DFT results

PET-OMat-S (machine-learned potential) predicts that Cr4MgGa (space group P4/nmm, no. 129) (remark: not the ground state) has a bulk elastic modulus of 90 GPa.
SevenNet-0 (machine-learned potential) predicts that Y2AsSb (space group P4/mmm) has a bulk elastic modulus of 67 GPa.
PET-OMAD-S (machine-learned potential) predicts that InSc3N4 (space group R3m) has a bulk elastic modulus of 140 GPa.
DFT (PBEsol) predicts that Ca2SrUO6 (space group R-3, no. 148) has a bulk elastic modulus of 100 GPa.